Simulation summary

GeSb2Se5 (space group #14) by r2SCAN+rVV10 → computed least direct gap 0.64 eV
Bi2CuInO6 (space group #13) by r2SCAN+rVV10 → computed least direct gap 0.53 eV
Sn3O4 (tritin tetroxide) (space group #14) by r2SCAN+U+rVV10 → computed least direct gap 2.37 eV
CuOsO3 (space group #167) by hybrid DFT (HSE06) → computed least direct gap 1.16 eV, density 9.72 g/cm³
BaClF5 (space group #140) by hybrid DFT (HSE06) → computed least direct gap 4.05 eV
Zn2VO(PO4)2 (space group #108) by r2SCAN+U+rVV10 → computed least direct gap 3.06 eV
Hf2TiO5 (space group #62) by r2SCAN+U → computed least direct gap 1.34 eV
PdTiO4 (space group #65) by hybrid DFT (HSE06) → computed least direct gap 1.32 eV, computed band gap with spin-orbit coupling 1.32 eV, density 5.84 g/cm³, energy above competing phases 94 meV/atom